DFT results

## KYSe2 (space group No. 166), lattice fixed to that of KYS2
DFT-LDA results
calculated electronic band gap: 1.29 eV

## CaB2SnO6 (space group R-3)
PBE0@PBE results
calculated electronic band gap: 6.59 eV